DFT results

r2SCAN+rVV10 gives InMgF3 (space group C2/m, #12) a formation energy per atom of -2.99 eV/atom.